Simulation summary

O vacancy with added H near the Al2O3/As-terminated In0.5Ga0.5As(001) interface, 1.8 Å from the upper As-terminated (001) face of In0.5Ga0.5As, interface 1, into amorphous Al2O3 | HISS (remark: one site in one model; the carrier is trapped on other atoms nearby; not checked against measurements) | E_bind of H (isolated-atom reference, positive = stable against loss of the atom), same charge +1 with and without the atom: 3.43 eV
O dangling bond (backed by one Si) with added H near the interface of SiO2 on 3C-SiC(001), within non-crystalline SiO2, 3.6 Å from interface no. 1 | r²SCAN (remark: one site in one model; a lower structure may be missing; the same calculation in HSE06 missed its lab check) | E_bind of H (isolated-atom reference, positive = stable against loss of the atom), same charge 0 with and without the atom: 5.54 eV | binding energy (positive if bound) relative to a free H atom (Fermi level at the VBM of 3C-SiC): 5.54 eV
C on Si's site with added H near the interface of pseudomorphic Si0.75Ge0.25 on Si(001), distance from interface 1 into the Si0.75Ge0.25: 3.4 Å | HSE06 (remark: one site in one model; not checked against measurements) | E_bind of H (isolated-atom reference, positive = stable against loss of the atom), same charge 0 with and without the atom: 1.70 eV | E_b vs. free H atom (E_F = E_V of Si0.75Ge0.25, positive when bound): 1.70 eV | E_bind(H) (isolated-atom reference, exothermic positive, E_F at midgap of Si0.75Ge0.25): 1.70 eV | E_bind(H) (isolated-atom reference, exothermic positive, E_F = E_CBM of Si0.75Ge0.25): 1.84 eV
N_O-H complex near the a-Al2O3/a-In3GaZn2O8 interface, within non-crystalline In3GaZn2O8, 2.4 Å from interface no. 1 | r²SCAN (remark: one site in one model; includes a wider rearrangement of the stack; not checked against measurements) | E_bind of H (isolated-atom reference, positive = stable against loss of the atom), same charge +3 with and without the atom: 3.30 eV | E_bind of H (isolated-atom reference, positive = stable against loss of the atom), same charge +2 with and without the atom: 3.50 eV
C_O-H complex near the a-Al2O3/a-InGaZnO4 interface, within non-crystalline InGaZnO4, 3.5 Å from interface no. 2 | HISS (remark: one site in one model; includes a wider rearrangement of the stack; an unsure charge correction; the passivant doesn't stay bonded at the defect; not checked against measurements) | E_bind of H (isolated-atom reference, positive = stable against loss of the atom), E_F at the amorphous InGaZnO4 VBM: 5.52 eV | binding energy with respect to atomic H (positive = exothermic binding) at E_F = E_V + E_g/2 of amorphous InGaZnO4: 3.74 eV
H-decorated O vacancy close to the interface of HfO2 on Ge(001), 0.4 Å from the upper (001) face of Ge, interface 1, into amorphous HfO2 | r²SCAN (remark: one site in one model; the passivant doesn't stay bonded at the defect; includes a wider rearrangement of the stack; not checked against measurements) | dissociation energy to release a free H atom with the Fermi level at midgap of Ge (positive if bound): 3.23 eV | binding energy referenced to a single H atom in vacuum (n-type limit with E_F at the Ge CBM, positive for exothermic binding): 3.09 eV
Si DB (N_3 back-bonds) with added H near the Si3N4/GaN(1-100) interface, within non-crystalline Si3N4, 5.0 Å from interface no. 2 | HSE06 (remark: one site in one model; a lower structure may be missing; a form with H as a separate proton is probably lower; not checked against measurements) | E_bind of H (isolated-atom reference, positive = stable against loss of the atom), same charge 0 with and without the atom: 3.75 eV | E_b vs. free H atom (E_F = E_V of GaN, positive when bound): 0.16 eV | E_bind(H) (isolated-atom reference, exothermic positive, E_F at midgap of GaN): 1.77 eV
H-decorated V_O near the interface between amorphous HfO2 and monolayer WS2, within non-crystalline HfO2, 1.1 Å from interface no. 1 | HSE06+D3(BJ) (remark: one site in one model; the defect moves or rebonds away from this site; a lower structure may be missing; the passivant doesn't stay bonded at the defect; not checked against measurements) | E_bind of H (isolated-atom reference, positive = stable against loss of the atom), same charge +2 with and without the atom: 0.38 eV
an O vacancy with added H near the interface of amorphous SiO2 on amorphous InGaZnO4 (model 2), 6.6 Å into the amorphous InGaZnO4 from interface 1 | HISS (remark: one site in one model; the defect moves or rebonds away from this site; a lower structure may be missing; the passivant doesn't stay bonded at the defect; an unsure charge correction; its depth differs with its charge; not checked against measurements) | E_bind of H (isolated-atom reference, positive = stable against loss of the atom), E_F at the amorphous InGaZnO4 VBM: 5.70 eV | binding energy with respect to atomic H (positive = exothermic binding) at E_F = E_V + E_g/2 of amorphous InGaZnO4: 3.93 eV | energy required to remove the H atom to a free atom, with the Fermi level at the CBM of amorphous InGaZnO4: 2.15 eV
N on Si's site with added H near the interface of pseudomorphic Si0.5Ge0.5 on Si(001), distance from interface 1 into the Si: 3.1 Å | HISS (remark: one site in one model; not checked against measurements) | E_bind of H (isolated-atom reference, positive = stable against loss of the atom), same charge 0 with and without the atom: 3.01 eV | E_b vs. free H atom (E_F = E_V of Si0.5Ge0.5, positive when bound): 3.01 eV | E_bind(H) (isolated-atom reference, exothermic positive, E_F at midgap of Si0.5Ge0.5): 3.01 eV | E_bind(H) (isolated-atom reference, exothermic positive, E_F = E_CBM of Si0.5Ge0.5): 2.68 eV
C_O-H complex near the a-HfO2/a-InGaZnO4 interface, within non-crystalline InGaZnO4, 3.1 Å from interface no. 1 | r²SCAN (remark: one site in one model; includes a wider rearrangement of the stack; its depth differs with its charge; the passivant doesn't stay bonded at the defect; not checked against measurements) | E_bind of H (isolated-atom reference, positive = stable against loss of the atom), same charge +4 with and without the atom: 2.53 eV | E_bind of H (isolated-atom reference, positive = stable against loss of the atom), same charge +3 with and without the atom: 2.95 eV
threefold-coordinated Ge site (two Ge neighbors, one O neighbor) with H added to its dangling bond near the GeO2/Ge(001) boundary, distance from interface 1 into the Ge: 0.8 Å | r²SCAN (remark: one site in one model; a lower structure may be missing; not checked against measurements) | E_bind of H (isolated-atom reference, positive = stable against loss of the atom), same charge 0 with and without the atom: 2.97 eV | energy required to remove H as a free atom with E_F at the top of the Ge valence band: 2.97 eV | dissociation energy to release a free H atom with the Fermi level at midgap of Ge (positive if bound): 2.89 eV | binding energy referenced to a single H atom in vacuum (n-type limit with E_F at the Ge CBM, positive for exothermic binding): 2.76 eV
(V_O + H) near the interface of β-Ga2O3(-201) with overlying amorphous Al2O3, 6.0 Å from interface 1 on the β-Ga2O3 side | r²SCAN (remark: one site in one model; the passivant doesn't stay bonded at the defect; not checked against measurements) | E_bind of H (isolated-atom reference, positive = stable against loss of the atom), same charge +2 with and without the atom: 1.44 eV
V_Si–H complex near the interface of Si3N4 on Si(001), distance from interface 1 into the Si: 3.8 Å | HSE06 (remark: one site in one model; includes a wider rearrangement of the stack; the passivant doesn't stay bonded at the defect; its rebonding leaves an atom further out short of a bond; not checked against measurements) | E_bind of H (isolated-atom reference, positive = stable against loss of the atom), same charge +2 with and without the atom: 2.63 eV
Zn on In's site with added H near the interface of amorphous HfO2 on amorphous In2O3, 3.1 Å into the amorphous In2O3 from interface 1 | HISS (remark: one site in one model; includes a wider rearrangement of the stack; not checked against measurements) | E_bind of H (isolated-atom reference, positive = stable against loss of the atom), same charge +2 with and without the atom: 5.91 eV | E_bind of H (isolated-atom reference, positive = stable against loss of the atom), E_F at the amorphous In2O3 VBM: 5.91 eV | binding energy with respect to atomic H (positive = exothermic binding) at E_F = E_V + E_g/2 of amorphous In2O3: 5.31 eV
B on Si's site with added H near the interface of HfO2/SiO2 on Si0.75Ge0.25(001) strained to Si, 7.3 Å into the Si0.75Ge0.25 from interface 1, the upper (001) face of Si0.75Ge0.25 against SiO2 | HSE06 (remark: one site in one model; not checked against measurements) | E_bind of H (isolated-atom reference, positive = stable against loss of the atom), same charge -1 with and without the atom: 0.88 eV | E_b vs. free H atom (E_F = E_V of Si0.75Ge0.25, positive when bound): 2.05 eV | E_bind(H) (isolated-atom reference, exothermic positive, E_F at midgap of Si0.75Ge0.25): 1.60 eV | E_bind(H) (isolated-atom reference, exothermic positive, E_F = E_CBM of Si0.75Ge0.25): 1.14 eV
V_O + H near the interface of a-HfO2 on a-In3GaZn2O8, within non-crystalline HfO2, 0.1 Å from interface no. 1 | r²SCAN (remark: one site in one model; the defect moves or rebonds away from this site; a lower structure may be missing; the passivant doesn't stay bonded at the defect; includes a wider rearrangement of the stack; not checked against measurements) | E_bind of H (isolated-atom reference, positive = stable against loss of the atom), same charge +2 with and without the atom: 0.09 eV
an O vacancy with added H near the interface of amorphous Al2O3 on amorphous SiO2, 0.5 Å into the amorphous SiO2 from interface 1 | r²SCAN (remark: one site in one model; includes a wider rearrangement of the stack; not checked against measurements) | energy required to remove the H atom to a free atom, with the Fermi level at the CBM of amorphous Al2O3: 2.95 eV
W on Zn's site with added H near the interface of amorphous HfO2 on amorphous InGaZn4O7, 0.3 Å into the amorphous HfO2 from interface 1 | HSE06 (remark: one site in one model; includes a wider rearrangement of the stack; the passivant doesn't stay bonded at the defect; not checked against measurements) | E_bind of H (isolated-atom reference, positive = stable against loss of the atom), same charge +4 with and without the atom: 2.05 eV | E_bind of H (isolated-atom reference, positive = stable against loss of the atom), E_F at the amorphous InGaZn4O7 VBM: 4.84 eV | binding energy with respect to atomic H (positive = exothermic binding) at E_F = E_V + E_g/2 of amorphous InGaZn4O7: 3.61 eV | energy required to remove the H atom to a free atom, with the Fermi level at the CBM of amorphous InGaZn4O7: 2.37 eV
V_O + H near the interface of a-Hf0.5Zr0.5O2 on a-SiO2, within non-crystalline Hf0.5Zr0.5O2, 0.3 Å from interface no. 1 | r²SCAN (remark: one site in one model; includes a wider rearrangement of the stack; its depth differs with its charge; not checked against measurements) | energy required to remove the H atom to a free atom, with the Fermi level at the CBM of amorphous Hf0.5Zr0.5O2: 3.65 eV
an O vacancy with added H near the interface of amorphous Al2O3 on SnO(001), 2.7 Å into the SnO from interface 1 | HSE06+D3(BJ) (remark: one site in one model; includes a wider rearrangement of the stack; an unsure charge correction; the passivant doesn't stay bonded at the defect; not checked against measurements) | E_bind of H (isolated-atom reference, positive = stable against loss of the atom), same charge +1 with and without the atom: 2.41 eV
O vacancy with added H near the interface of SiO2 on Si0.75Ge0.25(001) strained to Si, within non-crystalline SiO2, 0.4 Å from interface no. 1 | HISS (remark: one site in one model; its depth differs with its charge; not checked against measurements) | E_bind of H (isolated-atom reference, positive = stable against loss of the atom), same charge 0 with and without the atom: 1.49 eV | E_bind(H) (isolated-atom reference, exothermic positive, E_F at midgap of Si0.75Ge0.25): 1.49 eV | E_bind(H) (isolated-atom reference, exothermic positive, E_F = E_CBM of Si0.75Ge0.25): 1.49 eV
C_O-H complex near the a-Al2O3/a-InGa3Zn2O8 interface, within non-crystalline InGa3Zn2O8, 1.8 Å from interface no. 1 | HSE06 (remark: one site in one model; includes a wider rearrangement of the stack; an unsure charge correction; not checked against measurements) | E_bind of H (isolated-atom reference, positive = stable against loss of the atom), same charge +2 with and without the atom: 1.09 eV
N dangling bond back-bonded to two Si with H added, near the interface of Si3N4 with the polar faces of Al0.25Ga0.75N, a-Si3N4/Al0.25Ga0.75N(000-1) N-face, interface 2, 2.6 Å into the a-Si3N4 | HISS (remark: one site in one model; a lower structure may be missing; a form with H as a separate proton is probably lower; not checked against measurements) | E_bind of H (isolated-atom reference, positive = stable against loss of the atom), same charge 0 with and without the atom: 4.29 eV | E_b vs. free H atom (E_F = E_V of Al0.25Ga0.75N, positive when bound): 1.80 eV
F on N's site with added H near the interface of SiO2 on the polar faces of GaN, 3.2 Å into the GaN from interface 1, the Ga face, (0001), of GaN against SiO2 | r²SCAN (remark: one site in one model; an unsure charge correction; its depth differs with its charge; not checked against measurements) | E_b vs. free H atom (E_F = E_V of GaN, positive when bound): 2.47 eV
V_O + H near the interface of a-ZrO2 on a-SiO2, within non-crystalline ZrO2, 0.3 Å from interface no. 1 | r²SCAN (remark: one site in one model; a lower structure may be missing; not checked against measurements) | binding energy with respect to atomic H (positive = exothermic binding) at E_F = E_V + E_g/2 of amorphous ZrO2: 2.79 eV
near-interface V_O–H defect in the Al2O3/GaN(0001) stack, a-Al2O3/GaN(000-1) N-face, interface 2, 1.1 Å into the a-Al2O3 | HISS (remark: one site in one model; the defect moves or rebonds away from this site; includes a wider rearrangement of the stack; not checked against measurements) | E_bind of H (isolated-atom reference, positive = stable against loss of the atom), same charge -1 with and without the atom: 2.12 eV | E_bind(H) (isolated-atom reference, exothermic positive, E_F = E_CBM of GaN): 1.92 eV
a Ge dangling bond (backed by three Ge) with added H near the interface of SiO2 on Ge(001), 1.0 Å into the Ge from interface 2 | HISS (remark: one site in one model; a lower structure may be missing; not checked against measurements) | E_bind of H (isolated-atom reference, positive = stable against loss of the atom), same charge 0 with and without the atom: 3.20 eV | energy required to remove H as a free atom with E_F at the top of the Ge valence band: 3.20 eV | dissociation energy to release a free H atom with the Fermi level at midgap of Ge (positive if bound): 2.93 eV | binding energy referenced to a single H atom in vacuum (n-type limit with E_F at the Ge CBM, positive for exothermic binding): 2.47 eV
V_O + H near the interface of a-HfO2 on a-SiO2, within non-crystalline HfO2, 2.7 Å from interface no. 1 | HSE06 (remark: one site in one model; includes a wider rearrangement of the stack; a lower structure may be missing; the passivant doesn't stay bonded at the defect; a nearby site is lower; a lower state of another sort isn't counted; not checked against measurements) | E_bind of H (isolated-atom reference, positive = stable against loss of the atom), E_F at the amorphous HfO2 VBM: 4.93 eV
near-interface V_N–H defect in the Al2O3/Al0.25Ga0.75N(0001) stack, 1.5 Å into the Al0.25Ga0.75N from its (0001) gallium-face interface with Al2O3 (interface 1) | HISS (remark: one site in one model; the defect moves or rebonds away from this site; not checked against measurements) | E_bind of H (isolated-atom reference, positive = stable against loss of the atom), same charge +1 with and without the atom: 0.44 eV